{"compound": "CeSF", "space_group": "P4/nmm", "method": "hybrid DFT (HSE06)", "remark": "doubtful: the run may have ended in a false, metastable or unconverged electronic or spin state", "density of states within about 0.4 eV of the Fermi level [states/eV per atom]": 0.734, "spin polarisation near the Fermi level [%]": 98.64, "largest spin moment on one atom [μB]": 0.900}
{"compound": "Ta3Ti5N4", "space_group": "P4mm", "system": "substitutional Zr on the Ti site (site 1 of 5), substitution level 1/20", "method": "r²SCAN+SOC", "density of states within about 0.4 eV of the Fermi level [states/eV per atom]": 0.647}
{"compound": "Sn3Cu8Sc", "space_group": "P3m1", "method": "r²SCAN+SOC", "density of states within about 0.4 eV of the Fermi level [states/eV per atom]": 0.348}
{"compound": "CuIrBa", "space_group": "C2/m", "system": "substitutional Ca on the Ba site, substitution level 1/12", "method": "r²SCAN+SOC", "density of states within about 0.4 eV of the Fermi level [states/eV per atom]": 0.453}
{"compound": "δ-Al3Pd2", "system": "substitutional W on the Pd site, substitution level 1/18", "method": "DFT (r2SCAN)", "density of states within about 0.4 eV of the Fermi level [states/eV per atom]": 0.308}
{"compound": "Ga5InN4As2", "space_group": "Cm", "system": "neutral vacant N site (site 2 of 4), supercell size: 36 atoms", "method": "hybrid DFT (HSE06)", "density of states within about 0.4 eV of the Fermi level [states/eV per atom]": 0.088}
{"compound": "GaCr2Se4", "space_group": "Fd-3m", "system": "neutral Ga antisite on the Se site, supercell size: 28 atoms", "method": "hybrid DFT (HSE06)", "density of states within about 0.4 eV of the Fermi level [states/eV per atom]": 0.200, "spin polarisation near the Fermi level [%]": 63.75, "net spin moment of the cell [μB]": 28.48, "largest spin moment on one atom [μB]": 3.531}
{"compound": "ThCr2Si2-type Ir2GdSi2", "system": "substitutional As on the Si site, substitution level 1/10", "method": "DFT (r2SCAN)", "remark": "not the ground state", "density of states within about 0.4 eV of the Fermi level [states/eV per atom]": 0.319, "spin polarisation near the Fermi level [%]": 2.26, "net spin moment of the cell [μB]": 35.89, "largest spin moment on one atom [μB]": 7.107}